Calculated properties

Calculations on neutral antisite Ta on the W sublattice (Ta<sub>W</sub>) (14-fold site) in HfTa<sub>5</sub>W<sub>6</sub> (#12) (24-atom host supercell, chemical potentials taken from the elemental phases) with DFT-r2SCAN yield a formation energy of 0.2 eV. Calculations on the (110) facet of Ni<sub>2</sub>AuCu (#99) (5.7 Å slab) with DFT-PBEsol yield a surface energy of 1.9 J/m². With DFT-PBEsol, we obtain for Ga3Al2P3Sb2 (R3m) a formation energy of -0.3 eV per atom. With DFT-r2SCAN, we obtain for the (001) facet of CaGaAl<sub>2</sub> (#62) (11.3 Å slab) (remark: doubtful) a density of states within about 0.2 eV of the Fermi level of 0.394 states/eV per atom.